1. AlN(10-10) passivated with one NH2 group per top-layer Al and one H atom per top-layer N, reaction N-H* + N-Al(NH2)2* → (N)2Al(NH2)* + NH3 (condensation; following N-H* + AlMe3 → N-AlMe2* + CH4 and then N-AlMe2* + NH3 → N-AlMe(NH2)* + CH4 and then N-AlMe(NH2)* + NH3 → N-Al(NH2)2* + CH4; the grafted Al is bonded to one N and one NH2 of the surface), simulation box cross-sectional area: 0.93 nm2: HSE06-D3(BJ)//r²SCAN+rVV10 (remark: not checked against measurements; may be largely strain) reaction energy (to the separated products) 2.68 eV, reaction energy (to the adsorbed products, before desorption) 0.32 eV, desorption energy of the gaseous product 2.36 eV
2. bare NiAl(110), ordered monolayer of the amine C6H7N (R-NH2 → RNH2*, R = phenyl), 4.33 molecules per nm², 2 per cell: BEEF-vdW on rev-vdW-DF2 geometries (remark: not checked against measurements) reaction energy per molecule (from the uncoated surface and the gas, negative if favourable) -0.56 eV, work function of the uncoated surface 4.89 eV
3. isolated Co adatom on Co-doped Ta(110) (25% substitution in the first layer): GGA-PBEsol (remark: not checked against measurements; a lower route may have been missed; it's partly embedded in the top layer; functionals disagree on its spin; the added element's arrangement is assumed) hopping diffusion barrier in the easiest direction 1.399 eV, barrier for exchange with a surface atom 0.033 eV
4. splitting of the Si–Si bond of the Si model cluster SiH3-SiH3 on reaction with the OH⁻ anion under aqueous conditions, no explicit water beyond the model, etchant concentration 1 mol·L⁻¹, associative mechanism: ωB97M-V/SMD//B3LYP-D4 (remark: this method missed its lab check; no saddle was found, so a constrained structure stands in for it; in ωB97M-V/SMD it lies below a neighboring minimum, so is no barrier from that side; with so few waters the separated reactants lie too high, so the etchant seems too reactive) Gibbs energy of the second transition state relative to the separated reactants (Si-Si breaks, 25 °C) -18.9 kJ/mol
5. 4H-SiC [P63mc], S on C's site next to a vacancy of Si, in its lowest form at each charge: HSE (remark: the spin is unsure; its two charges lie on unlike sites or axes; not checked against measurements) transition level above valence band (0/-1) 1.85 eV, pressure coefficient of the transition level's height above the valence band (0/-1) 2 meV/GPa, pressure coefficient of the transition level's depth below the conduction band (0/-1) 0 meV/GPa
6. clean silver (111) surface, ordered monolayer of the carboxylic acid C12H25NO2 (R-COOH → RCOO* + ½ H2, R = 11-aminoundecyl), Γ = 4.63 molecules nm⁻², 1/cell: rev-vdW-DF2 (remark: this kind of calculation missed its lab check) monolayer thickness (from the uncoated surface's top atom to the molecules', not counting H) 14.8 Å
7. iridium [Fm-3m], random substitution of iridium by indium, N_defects/N_sites = 12.0/100: LDA on PBEsol geometries density of states at the Fermi level 0.91 states/(eV atom)
8. bare (0001) β-Si3N4, F atom (in F2S; bonded to S; F-S 1.54 Å) of reacted SF6 (split into F2S (on N) and 4 × F (on Si)), surface coverage 0.67 nm⁻²: PBEsol ΔSCF on r²SCAN+rVV10 geometries (remark: not checked against measurements; the surface is metastable, as it has a lower form; other products may be lower) core-level F 1s binding-energy shift (relative to F bonded to S in gaseous SF6) -1.26 eV